Compound & System & Theory & Remark & Result \\
\hline
V_O plus 2 N replacing 2 neighboring O, near the a-Al$_2$O$_3$/a-InGaZnO$_4$ heterointerface & 2.4 Å into the amorphous InGaZnO4 from interface 1 & TASK & one site in one model; shallow levels aren't counted; involves a charge at which two N have bonded as N2 or its anion; a nearby site is lower; a lower state of another sort isn't counted; the defect moves or rebonds away from this site; includes a wider rearrangement of the stack & stable charge with the Fermi level at the VBM of amorphous InGaZnO4 6 e \\
Si vacancy decorated with 3 H near the a-SiO$_2$/a-InGaZnO$_4$ heterointerface & 1.8 Å into the amorphous SiO2 from interface 1 & TASK & one site in one model; shallow levels aren't counted; includes a wider rearrangement of the stack & stable charge with the Fermi level at the VBM of amorphous InGaZnO4 3 e; stable charge with the Fermi level at the CBM of amorphous InGaZnO4 -1 e \\